| formula | space group | theory | theoretical lowest direct bandgap [eV] |
|---|---|---|---|
| aluminum tungsten oxide AlWO₄ | C2/m | HSE | 2.39 |
| titanium ruthenium iridium silicide Ti₂RuIr₂Si₂ | I4̄2d | r²SCAN | 0.58 |